Calculated properties

Within PBEsol, Nb1 O6 Pb2 Zr1 (P4/mmm, tetragonal) is found to have an electronic density of states near the Fermi level (within about 0.2 eV) of 0.330 states/eV per atom.